Compound	Space group	System	Functional	Remark	Result
methylated amorphous SiO2 (a model of SiOCH), with 2.8 Si-CH3 and 1.4 OH per nm²	-	reaction O-H* + AlMe2(OiPr) → O-AlMe2* + iPrOH (AlMe2(OiPr) = isopropoxodimethylaluminium), 1.45 nm² cell, gas at 10 Pa	transition-state theory on optB88-vdW//r²SCAN+rVV10	r2SCAN+rVV10 missed its lab check on sticking probabilities; an upper limit; no saddle was found; one patch of a glass that a learned potential made; the slab may have a lower form	log10 of the site-normalized net reaction rate in s⁻¹ at 150 °C, with competing channels neglected 4.4; log10 of the site-normalized net reaction rate in s⁻¹ at 250 °C, with competing channels neglected 4.3; log10 of the site-normalized net reaction rate in s⁻¹ at 350 °C, with competing channels neglected 4.3; log10 of the site-normalized net reaction rate in s⁻¹ at 450 °C, with competing channels neglected 4.3
Ru (0001), bare	-	reaction HfCl4 → HfCl3* + Cl* at a full inhibitor layer of methanesulfonic acid (bound by MeSO3H → CH3SO3* + ½ H2; 5.7 per nm²), less one molecule per cell,, 1.57 nm² of surface per supercell	r²SCAN+rVV10	not checked against measurements; a lower path may exist; from a constrained structure, not a true saddle; includes a rearrangement of the surface; the inhibitors move aside, over an unknown barrier; the top may be a constrained point on the way into the layer	energy of the transition state with respect to the separated reactants -0.26 eV; inhibitor-induced shift in transition-state energy (inhibited minus uninhibited surface, each at its best site) 2.55 eV
H-transfer step from adsorbed CH3CH2OH to the Ni(111) surface, CH3CH2OH* → CH3CH2O* + H*	-	-	rev-vdW-DF2	this method missed its lab check	activation energy from the adsorbed reactant 0.85 eV; apparent activation barrier, referenced to the gas-phase reactant 0.20 eV
IGZO	P2/m	Al(Ga)–Zn(Ga) pair, Ga and Zn ordered in rows, charge 0, spin 1/2, about Cs symmetry, nucleus: O with 1 Al at 1.84 Å and 2 Zn at 2.09 to 2.10 Å, with the most spin	HSE06 hybrid DFT	-	¹⁷O A_iso -52.6 MHz; anisotropic ¹⁷O hyperfine coupling constant b (A∥ = a + 2b) -118 MHz; electric quadrupole interaction constant eQV_zz/h of O-17 -12.3 MHz; asymmetry parameter of the electric-field-gradient (EFG) tensor 0.08; spin density integrated over the atom's Voronoi cell 0.763 electrons; s-orbital spin population in the atom's PAW sphere 0.012 electrons
gadolinium-doped tetragonal HfO2 (space group P42/nmc) with Gd on 6.25% of its cation sites and compensating vacancies on 1.56% of its O sites	-	lattice-matched to the polar phase's (111) plane under -2% biaxial strain, own minimum-energy orientation, cation disorder from a single Hf30Gd2O63 SQS	DFT (PBEsol)	the same calculation in r2SCAN+rVV10 missed its lab check; the tetragonal cell is distorted, and is tetragonal only on average; linear only in small fields	direction-averaged clamped-strain static permittivity 29.0; out-of-plane static dielectric constant (constant strain, fourfold axis ~55° from the surface normal) 24.1; smallest eigenvalue of the static εr tensor at zero strain change 19.0; middle eigenvalue of the static dielectric tensor at fixed strain 26.3; highest principal static relative permittivity at constant strain 41.8
β-Si3N4(0001) (NH2: 6.0 nm⁻², NH: 6.0 nm⁻²)	-	etch step (*N)2(*NH)SiCl + HF(g) → (*N)2(*NH)SiF + HCl(g) (HF replacing Cl), simulation box with 1.50 nm² in-plane area	rev-vdW-DF2//r²SCAN+rVV10	r2SCAN+rVV10 missed its lab check on barriers	activation energy from the adsorbed state 1.35 eV; energy of the transition state with respect to the infinitely separated reactants 0.86 eV; transition-state energy relative to the adsorbed products 1.71 eV
amorphous In-Ga-Zn oxide (In:Ga:Zn = 10:1:1)	-	O atom (bonded to 4 In; 3.98 Å from the defect) at interstitial H (charge -1; as H on metal; nearest metals In at 1.9 Å, In at 2.2 Å, In at 2.5 Å, In at 3.4 Å and In at 3.6 Å)	r2SCAN meta-GGA	such values missed their lab check; a learned potential made the glass; usually not the lowest form at this charge; includes a lasting rearrangement of the glass	nuclear quadrupole coupling constant C_Q of ¹⁷O -3.11 MHz; EFG tensor asymmetry 0.31
bare CoSi2(111), ending in a Si-Co-Si trilayer	-	surface Si atom (bonded to 3 Co and 2 Si, and to I of the adsorbate; level with the adsorbate-free surface's top heavy atom) beside reacted HI (split into I (on Co and Si) and H (on Co)), coverage 0.91 per nm²	r²SCAN+rVV10	other products may be lower	d_min(Si–Co) 2.20 Å; distance from Si to its farthest bonded Co neighbor 2.29 Å; shortest Si–Si bond length 2.60 Å; upper end of the Si–Si bond-length range 2.61 Å; length of the Si-I bond to the adsorbed species 2.72 Å
amorphous In-Ga-Zn oxide (In:Ga:Zn = 2:1:1)	-	O atom (bonded to 1 In, 1 Ga and 1 Zn; 3.99 Å from the defect) at interstitial H (charge +1; as a hydroxyl; nearest metals In at 2.6 Å, Ga at 2.6 Å, In at 2.6 Å, Ga at 2.6 Å and In at 2.9 Å)	r2SCAN meta-GGA	not checked against measurements; a learned potential made the glass; includes a lasting rearrangement of the glass; without the cell's charged background, about 0.2 eV higher per unit of positive charge; with the core hole its sign may differ	initial-state contribution to the O 1s binding energy shift from the average over O atoms in the defect-free film -0.92 eV; initial-state contribution to the O 1s binding energy shift, referenced to the same atom with no defect present -0.08 eV
bare (110)-oriented tungsten surface	-	C atom (in C2H6Si; bonded to 3 H and Si, and to W of the surface) of the adsorbed product of the step SiMe3* → SiMe2* + Me* (earlier: SiMe3(NMe2) dissociates at its bond to NMe2), θ = 0.88 nm⁻²	r²SCAN ΔSCF on r²SCAN+rVV10 geometries	not checked against measurements; the product may have lower forms	C 1s core-electron binding energy shift (ΔCEBE) from C with 3 H and one Si as bonded neighbours in an isolated DMATMS molecule, adsorbate-free work function added -0.83 eV; initial-state shift ΔE_init(C 1s) relative to C bonded to 3 H and Si in a free SiMe3(NMe2) molecule, corrected by adding the work function of the slab without adsorbate 2.04 eV; screening part of the carbon 1s core-level shift measured from C with 3 H and one Si as bonded neighbours in SiMe3(NMe2) vapour (aligned to the vacuum level by adding the adsorbate-free work function) -2.87 eV
sapphire (aluminum oxide)	-	Ag(Al) center, defect charge -2, Ag in a relaxed off-site position, scattering by free carriers excluded, 1e20 defects per cm³	HSE06 (partly with r²SCAN force constants) + T-matrix and Boltzmann transport	the same calculation in r2SCAN missed its lab check on dopants that give free carriers; the defect's scattering is probably a little low; may not be converged in the phonon mesh	lattice thermal conductivity perpendicular to the c axis at 300 K 24.4 W m⁻¹ K⁻¹; κph(300 K) along c 25.5 W m⁻¹ K⁻¹
substrate-free HfO2 film 5 cation layers thick, cut parallel to the (001) plane of the non-polar Pbcn crystal	-	bare slab, Miller indices for a 4.9 × 5.7 × 5.2 Å cell	one-shot HSE06 on r²SCAN+rVV10 orbitals and geometries	not checked against measurements; the k-mesh can miss a band edge	mean electron affinity χ of the two faces, referenced to the bulk conduction band minimum 1.82 eV
Si(001)-2x1:H	-	reaction H* + H* → H2(g) (recombinative desorption; both atoms leave one Si atom) with both atoms from the first of two neighbouring top atoms that aren't dimerised (SiH-H and GeH-H), slab model with a 2.36 nm² lateral cell	r²SCAN+rVV10	not checked against measurements	reaction energy to the separated products 1.62 eV; surface reaction energy excluding product desorption 1.84 eV
PbF2 (bulk)	Fm-3m	etch reaction PbF2(s) + 2 Hhfac(g) → Pb(hfac)2(g) + 2 HF(g)	rev-vdW-DF2//r²SCAN+rVV10	only r2SCAN+rVV10 has a lab check's verdict	overall reaction energy, normalised to the number of atoms removed 1.66 eV
titanium	P6_3/mmc	interstitial C (C(i)) diffusion	r2SCAN meta-GGA	this method missed its lab check on diffusivities	Em (3D diffusion, without ZPE) 2.13 eV; migration energy for three-dimensional diffusion including zero-point energy 2.09 eV
In-Ga-Zn oxide (amorphous, 1:3:2 metal atomic ratio)	-	Zn atom (bonded to 4 O; 3.76 Å from the defect) at interstitial H (charge +1; as a hydroxyl; nearest metals Ga at 2.5 Å, In at 2.6 Å, Zn at 2.7 Å, Ga at 2.9 Å and Ga at 3.3 Å)	r2SCAN meta-GGA	such values missed their lab check; a learned potential made the glass; the sign means little, as η is near 1	⁶⁷Zn NMR quadrupolar coupling parameter C_Q -11.1 MHz; EFG tensor asymmetry 0.99